Ba-Ca compound Ba₃Ca, slab cut parallel to the (110) plane, thickness of about 14 Å, with substitution of the outermost Ba by Sr by PBEsol → WF 2.56 eV
tetragonal Ir₂Zn₂B (iridium zinc boride) in P4/mbm, tetragonal, (100) facet, 11.3 Å slab by MS-PBEl → WF 4.24 eV